Computed values

When L12 MnZn3 [Pm-3m] is calculated with r2SCAN, the E_f is -0.10 eV atom⁻¹.
We ran PBE on CaRhAs [P2_13] and found that its E_f is -0.84 eV atom⁻¹.
We ran r2SCAN on LaTh2 [P4/nmm] and found that its E_f is 0.01 eV atom⁻¹.
When ZnBe2Cl6 [Ccce] is calculated with r2SCAN+rVV10, the E_f is -1.60 eV atom⁻¹.
When BaRuB [P4/nmm] is calculated with PBEsol, the E_f is -0.22 eV atom⁻¹.
We ran r2SCAN on CuZn4PS3 [P3m1] and found that its E_f is -0.69 eV atom⁻¹.
We ran r2SCAN on YZrNbH3 [P4/nmm] and found that its E_f is -0.51 eV atom⁻¹.
When LiMo2Te4F [P6_3/mmc] is calculated with r2SCAN+rVV10, the E_f is -0.93 eV atom⁻¹.
When ScInF6 [R-3] is calculated with r2SCAN, the E_f is -3.52 eV atom⁻¹.
When Ca2SbO3(OH)3 [Cm] is calculated with r2SCAN, the E_f is -2.01 eV atom⁻¹.
When TaS3 [P2_1/m] is calculated with vdW-DF3-opt2, the E_f is -0.89 eV atom⁻¹.
When HfMoB [Cmcm] is calculated with r2SCAN, the E_f is -0.56 eV atom⁻¹.